We ran GGA-PBE on Ta2N (space group P-31m) and found that its bulk modulus B0 is 283 GPa. In experiments on Ta2N (phase not stated), the bulk modulus is 360 GPa.
We ran MACE-MPA-0 (machine-learned potential) on Ga2Al2GeO8 (space group C2/m) and found that its bulk modulus B0 is 154 GPa.
We ran MACE-MPA-0 (machine-learned potential) on Ta3WN4 (space group Imm2) and found that its bulk modulus B0 is 355 GPa.
We ran PET-OMAD-S (machine-learned potential) on Cu6Br5Cl (space group P31m) and found that its bulk modulus B0 is 56 GPa.